First-principles data

| Crystal | Case | Method | Remark | E_IS − [E(neutral passivated site) + E(HF, gas)] [eV] | E(TS) w.r.t. isolated passivated site (q = 0) + gas-phase HF [eV] | E_FS relative to isolated neutral passivated site + HF(g) [eV] | Reaction energy ΔE_r with non-interacting reactants and non-interacting products [eV] |
|---|---|---|---|---|---|---|---|
| a Si dangling bond (backed by three Si) near the interface of HfSiO4 on Si(001) | 0.5 Å into the Si from interface 2, the lower (001) face of Si against HfSiO4, total charge 0, reaction: Si-H + HF → Si-F + H2 | RPBE | one path at one site in one model; not checked against measurements | 0.15 | 1.45 | -0.30 | -0.78 |